Simulation summary

[DFT-r2SCAN] cubic Ti₃Sn (Pm3̄m, #221), (001) plane strained biaxially by -0.8%: E_strain = 0.810 meV/atom, average in-plane normal stress (+ tensile, − compressive) = -0.789 GPa